Simulation summary

When an isolated pair of neutral K and Hg atoms (lowest electronic state found, relative to the separate atoms) is calculated with scalar-relativistic Hartree-Fock (remark: not checked against measurements), the E_int at R = 0.3 Å is 8748.0 eV, the E_int at R = 0.35 Å is 5895.8 eV, the E_int at R = 0.4 Å is 4083.0 eV, the E_int at R = 0.45 Å is 2896.0 eV, the E_int at R = 0.5 Å is 2108.5 eV and the E_int at R = 0.6 Å is 1196.8 eV. When the surface reaction PF(ads) → F(ads) + P(ads) on Al/Ir-terminated IrAl(110) is calculated with rev-vdW-DF2 (remark: the saddle has no imaginary mode on a rigid slab; the saddle is mainly another motion than the bond's breaking), the stretched F-P bond length in the TS geometry (bond breaking) is 3.17 angstrom, the transition-state net Bader charge of the adsorbate is -0.98 e and the zero-point energy correction to the forward activation energy is -0.02 eV. When the gas-phase reaction Sn(vinyl)4 → Sn(vinyl)3 + vinyl is calculated with CCSD(T)//PBE0-D3(BJ) (remark: not checked against measurements), the BDE_298 is 321.4 kJ mol⁻¹. We ran HSE06 on nitrogen incorporated in place of oxygen in a low-density amorphous InGaZnO4 network (mass density 4.75 g/cm³) (threefold O site in the pristine host, with Zn at 2.06 Å and In at 2.07 and 2.09 Å) (remark: a learned potential made the glass; not checked against measurements, and a related check on crystals missed; the RPA puts such levels lower in energy; one site in one model) and found that its Ec − ε(-/+) is 0.86 eV. We ran HSE06 on r²SCAN geometries on a Zn atom (bonded to 4 O; 2.86 Å from the defect) at an O vacancy (charge +2; the missing O was bonded to 1 Ga and 2 Zn; nearest metals Ga at 2.3 Å, Zn at 2.9 Å, Ga at 2.9 Å, Zn at 2.9 Å and Ga at 3.3 Å) in amorphous Ga-Zn oxide (Ga:Zn = 5:1) (remark: such values missed their lab check; a learned potential made the glass; the sign means little, as η is near 1) and found that its ⁶⁷Zn quadrupole coupling C_Q (eQV_zz/h) is -25.7 MHz. We ran CCSD(T)//ωB97X-D3(BJ) on the bimolecular gas-phase exchange MoO2Cl2 + SiH2I2 → MoO2ClI + SiH2ClI (remark: not checked against measurements) and found that its H(products) − H(reactants) at 298 K is -18.1 kJ mol⁻¹. We ran harmonic transition-state theory on r²SCAN+rVV10//rev-vdW-DF2 on the surface reaction MoO2(CH3)I(ads) + H(ads) → MoO2I(ads) + CH4(ads) on Mo(110) (remark: the same calculation in rev-vdW-DF2 missed its lab check on barriers; a bond is so stretched that an adsorbate may be little more than its pieces; the saddle is only one stage's, and another may be higher; DFT didn't follow the whole path) and found that its 300 °C reverse rate constant per site at unit coverages, log10(k/s⁻¹) is 7.6. We ran r²SCAN on r²SCAN+rVV10 geometries on the reaction P-O + HF → P-F + H-O of one molecule with one P-O bond in P-doped amorphous SiO2 (PSG) with eight Si atoms for every P atom (simulation cell Si32P4O74) (at a single typical bond 1.56 Å long, where the attacked phosphorus has 4 P–O bonds and the leaving oxygen has 1 O–P and 1 O–Si bonds 143° apart) (remark: the same calculation in r2SCAN+rVV10 missed its lab check on reaction energies; the glass is a bond-switching model) and found that its reaction energy relative to the gas-phase molecule and the pristine glass (negative = exothermic) is -0.07 eV. We ran transition-state theory on HSE06-D3(BJ)//r²SCAN+rVV10 on the reaction O-H* + HfCl4 → O-HfCl3* + HCl at a full inhibitor layer of trimethoxy(phenyl)silane (bound by SiPh(OMe)3 + H* → SiC8H11O2* + CH4O; 2.1 per nm²) on amorphous SiO2 surface with an OH density of 4.1 nm⁻² (at a gas pressure of 10 Pa, in a 1.45 nm² simulation cell) (remark: not checked against measurements; one patch of a glass that a learned potential made; the slab has a lower form; with estimated vibrations) and found that its log₁₀ of the net reaction rate per surface site (s⁻¹) at 150 °C, side reactions ignored is 4.0, its log₁₀ of the net reaction rate per surface site (s⁻¹) at 250 °C, side reactions ignored is 4.1 and its log₁₀ of the net reaction rate per surface site (s⁻¹) at 350 °C, side reactions ignored is 3.7. When the Σ13 (320)[001] symmetric tilt grain boundary in rutile TiO2 is calculated with r²SCAN (remark: not checked against measurements), the ideal brittle fracture energy of the perfect lattice on the GB planes is 2.56 J/m^2. When [Ir(NO3)(H2O)5]2+ in water (octahedral, singlet, ligand bound by 1 O; ligand, in any protonation state: nitrate) is calculated with B3LYP-D4/C-PCM with no outer waters, the Ir–O(ligand) bond length is 2.034 angstrom, the shortest Ir–Ow bond distance is 2.060 angstrom and the d_max(Ir–OH2) is 2.070 angstrom. When [Ru(C5H7O2)(OH)(H2O)3]⁺(aq) (octahedral, doublet, ligand bound by 2 carbonyl O; ligand, in any protonation state: acetylacetonate) is calculated with ωB97M-V/SMD//B3LYP-D4 with 12 explicit outer waters, the total IAO charge on the outer water molecules is 0.23 e. When a Si interstitial in β-Si3N4 (#176) (μ_tot(q = -3) = 1 μB, μ_tot(q = -4) = 0 μB, q = -3 in a metastable atomic configuration) is calculated with HISS (remark: an unsure charge correction; this method missed its lab check), the ε(4-/3-) − Ev is 5.65 eV and the Ec − ε(4-/3-) is 0.98 eV. When the reaction [C2H3O2]* + Ru(tmm)(CO)3 → [C2H3O2]Ru(tmm)(CO)2* + CO (Ru(tmm)(CO)3 = tricarbonyl(trimethylenemethane)ruthenium) at a full inhibitor layer of acetic acid (bound by AcOH → C2H3O2* + H*; 3.2 per nm²), less one molecule per cell, on bare C54-phase TiSi2(001) (lateral cell area: 1.57 nm²) is calculated with r²SCAN+rVV10 (remark: not checked against measurements; the slab has a lower form), the final-state energy with products adsorbed, relative to reactants at infinite separation is 0.41 eV and the overall reaction energy, separated reactants to separated products is 0.39 eV. We ran r²SCAN with half a core hole on an O atom (neighbours Zn at 1.83 Å (which has 3 O), Ga at 1.85 Å (4 O), Zn at 1.95 Å (5 O); 3.48 Å from the defect) at an O vacancy (charge +2; the missing O was bonded to 1 Ga and 2 Zn; nearest metals Zn at 2.4 Å, Zn at 2.5 Å, Ga at 3.0 Å, Zn at 3.6 Å and Zn at 3.6 Å) in amorphous In-Ga-Zn oxide (In:Ga:Zn = 1:1:2) (remark: such values missed their lab check; a learned potential made the glass) and found that its O K-edge onset energy relative to that of the same atom in the defect-free cell is -0.55 eV and its O K-edge XAS spectral centroid relative to that of the same atom in the absence of the defect is 0.14 eV. When the gas-phase dissociative ionization e⁻ + MoCl(NCMe) → Mo(NCMe)⁺ (rearranged) + Cl + 2 e⁻ (NCMe: acetonitrile) is calculated with CCSD(T)//ωB97X-D3(BJ) (remark: not checked against measurements; a ground state's spin is unsure), the thermochemical threshold at 0 K is 10.12 eV. When a single C adatom on Ru(0001) is calculated with r²SCAN+rVV10, the d(ad–Ru), shortest, most stable site is 1.91 angstrom, the adatom height at the lowest-energy site, relative to the outermost atom of the clean surface is 1.03 angstrom, the Bader charge at the most stable site is -0.67 e and the magnitude of the adatom's Hirshfeld magnetic moment (spin only) at the lowest-energy site is 0.00 μ_B. When wurtzite AlN with 16.7% B on the cation sublattice ((0001) epitaxial film, -3% biaxial strain, alloy modeled by one Al40B8N48 SQS) is calculated with HSE06 on r²SCAN+rVV10 geometries (remark: this method missed its lab check), the computed bandgap energy (counting any defect levels) is 5.48 eV. When gaseous SiMe2(SiH3) (name: dimethyl(silyl)silicon) is calculated with ωB97X-D3(BJ), the zero-point energy EZP is 2.692 eV. When the gas-phase dissociative ionization e⁻ + HiPr-amd → CH3CHNHC(CH3)NCH(CH3)2⁺ + CH3 + 2 e⁻ (parent molecule: N,N'-diisopropylacetamidine) is calculated with PBE0-D3(BJ)//ωB97X-D3(BJ), the thermochemical threshold at 0 K is 8.93 eV. When Sn(iPr)(NMe2)3 adsorbed on bare Cu(111) (molecular adsorption, coverage 0.67 nm⁻²) is calculated with rev-vdW-DF2 (remark: partly dissociated, with a bond stretched by over 18%; at best metastable, as a reacted form is lower in r2SCAN+rVV10), the length of the shortest adsorbate-to-surface N-Cu bond is 2.01 angstrom. We ran transition-state theory on r²SCAN-D4//PBE0-D3(BJ) on the gas-phase reaction MgEt2 + NH3 → MgEt(NH2) + C2H6 (remark: not checked against measurements; the barrier from the reactants' complex may be much higher) and found that its log10 of the rate per molecule in s⁻¹ at a co-reactant partial pressure of 100 Pa and 200 °C is 4.1, its log10 of the rate per molecule in s⁻¹ at a co-reactant partial pressure of 100 Pa and 300 °C is 3.9 and its log10 of the rate per molecule in s⁻¹ at a co-reactant partial pressure of 100 Pa and 400 °C is 3.7. When the first intermediate in the aqueous cleavage of the Si-O bond of Si(CH3)(OH)2-OSiH3 (a cluster model of a low-k organosilicate) by H2F3⁻ (3 further explicit waters, etchant at 1 mol/L, associative path; at this point: adduct) is calculated with ωB97M-V/SMD//B3LYP-D4, the WBI of the Si–O bond to the leaving group is 0.69, the intrinsic atomic orbital (IAO) charge on the Si center is 1.83 e, the partial charge on the leaving oxygen from intrinsic atomic orbital analysis is -1.02 e and the WBI of the newly formed Si–F bond is 0.49. We ran r²SCAN on layered hexagonal (held flat) AlN with Mg on 16.7% of the cation sites and Hf on 16.7% of the cation sites (stress-free, one quasi-random Al32Mg8Hf8N48 cell) (remark: not checked against measurements) and found that its a-axis lattice constant is 3.416 angstrom and its cell parameter c is 4.286 angstrom. We ran HSE06 on a complex of a Ge-for-In substitution and the F interstitial in bixbyite In2O3 (charge +1, spin 1/2, on the In site with 6 O at a mean 2.18 Å, about C1 symmetry, nucleus: In with 6 O at 2.12 to 2.31 Å, 4.45 Å from the atom with the most spin) (remark: a lower, rearranged state exists) and found that its e²Qq/h of ¹¹⁵In is 177 MHz, its EFG asymmetry parameter η is 0.62, its Voronoi atomic spin population ρ is 0.002 electrons, its atomic s spin population ρs (PAW sphere) is -0.001 electrons, its Np↑ − Np↓ in the atom's PAW sphere is 0.001 electrons and its atomic d spin population ρd (PAW sphere) is 0.003 electrons. When the gas-phase dissociative ionization e⁻ + Si(nBu)Cl2 → SiCl2 + nBu⁺ (rearranged) + 2 e⁻ is calculated with r²SCAN-D4//ωB97X-D3(BJ) (remark: not checked against measurements), the thermochemical threshold at 0 K is 9.10 eV. We ran r²SCAN on an O atom (bonded to 2 In and 3 Zn; 3.75 Å from the defect) at interstitial H (charge -1; as a hydroxyl; nearest metals Zn at 2.1 Å, In at 2.4 Å, Zn at 2.5 Å, Zn at 2.6 Å and Zn at 2.9 Å) in amorphous oxide with a metal composition of In:Ga:Zn = 5:1:6 (remark: such values missed their lab check; a learned potential made the glass; the structure isn't a minimum in HSE06; it may ionize in a larger cell; metals trap two of the electrons, and in HSE06 such forms are almost never as stable as charge +1; includes a lasting rearrangement of the glass) and found that its C_Q (e²qQ/h) of ¹⁷O is -1.14 MHz and its EFG asymmetry parameter η is 0.26. When an isolated system of one neutral yttrium atom and one neutral thallium atom (lowest-energy electronic solution found, head-on encounter, energy as ECM) is calculated with scalar-relativistic LDA (remark: not checked against measurements; lacks spin-orbit coupling, which matters here), the r_min at 1 eV is 2.198 angstrom, the r_min at 3 eV is 2.062 angstrom, the r_min at 10 eV is 1.820 angstrom, the r_min at 30 eV is 1.549 angstrom and the r_min at 100 eV is 1.239 angstrom. When a C atom (in C2H6ClSi; bonded to 3 H and Si; one of 2 alike) of reacted SiMe2Cl2 (split into C2H6ClSi (on Ni and Si) and Cl (on Si)) on bare NiSi(010), in the setting Pnma, whose b is the shortest axis (coverage 0.89 per nm²) is calculated with RPBE ΔSCF on r²SCAN+rVV10 geometries (remark: not checked against measurements; the thin slab distorts; the surface is metastable, as it has a lower form; other products may be lower), the core-level C 1s binding-energy shift (relative to C bonded to 3 H and Si in gaseous SiMe2Cl2, after adding the adsorbate-free surface's work function) is -1.77 eV. When the oxidative reaction of H2O2 with the Si–H bond of SiH(GeH3)F–H (a molecular model of SiGe) in aqueous medium (3 additional explicit water molecules, 1 M etchant, stepwise oxidation) is calculated with ωB97M-V/C-PCM//B3LYP-D4 (remark: this method missed its lab check; in ωB97M-V/SMD it lies below a neighboring minimum, so is no barrier from that side), the Gibbs free energy difference ΔG at 25 °C of transition state 1 (Si-O formation accompanied by H transfer) with respect to the sum of the isolated reactants is 41.1 kJ mol⁻¹. We ran r²SCAN with HSE06 band edges on the Co interstitial in B4C (#8) (remark: a lower state may be missing; less sure for a partly filled d or f shell; the host's gap may be too narrow) and found that its ε(+/2+) − Ev is 0.52 eV, its Ec − ε(+/2+) is 3.28 eV, its ε(0/+) − Ev is 1.58 eV, its Ec − ε(0/+) is 2.22 eV, its ε(-/0) − Ev is 2.45 eV and its Ec − ε(-/0) is 1.34 eV. We ran r²SCAN+rVV10 on one H2 molecule in amorphous SiO2 with one OH group to six Si (modelled as Si36O75H6) (at one cell's lowest site, centred 2.58 Å from the nearest atom of the undisturbed glass, closest contact H to H 2.48 Å) (remark: not checked against measurements; the glass is a bond-switching model) and found that its E_sol (vs. free gas, < 0 if bound) is -0.13 eV and its zero-point vibrational energy (ZPVE) correction to the solution energy is 0.06 eV.